Q: What does RPBE give for O diffusion along the coincidence interface of Ru(0001) with Al-terminated α-Al2O3(0001) (commensurate 3:1 interface supercell, rotated 30°, Al<sub>2</sub>O<sub>3</sub> strained -1.6%/-1.6%) (remark: the same calculation in r2SCAN missed its lab check; an idealized interface; some host atoms leave their sites in the lowest form; the cell's two interfaces act on each other across the thin layer)?
A: The relative energy of interstitial O, referenced to the most stable O state there is 0.00 eV.